First-principles data

Q: What does HSE06 with spin-orbit coupling where it matters, at 300 K give for ordered ZnBe2Se0.5S2.5 (Cm, monoclinic)?
A: The hole density-of-states effective mass (HSE06) is 0.79 m_0.

Q: What does DFT-r2SCAN give for BaTa2O6 (P-31m) (element: O, face: (0 0 1))?
A: The O vacancy formation energy E_vac at the surface is 5.89 eV.